Simulation summary

crystal; space group; theory; result
orthorhombic PaK3Se4; Cmmm, no. 65; r2SCAN+rVV10; "energy above the convex hull 34 meV/atom; E_coh per atom 4.13 eV/atom; density 4.38 g/cm³; formation energy per atom including spin-orbit coupling -1.586 eV/atom"
monoclinic In5CuTe8; C2, no. 5; r2SCAN+rVV10; incompressibility 30 GPa
monoclinic Zn2Ca3Ge4; C2/m, no. 12; r2SCAN; second-order elastic constant C46 -4.3 GPa
SrHgI2; R-3m; r2SCAN+rVV10; "mean Bader atomic volume of strontium 20.3 Å3; mean Bader atomic volume of mercury 49.4 Å3; mean Bader atomic volume of iodine 53.7 Å3"